Ba4As2S (I-42d) by r²SCAN+rVV10 and r²SCAN (remark: signs depend on the cell's orientation) → piezoelectric charge constant (d<sub>14</sub>) 0.6 pC/N, piezoelectric charge constant (d<sub>36</sub>) 15.7 pC/N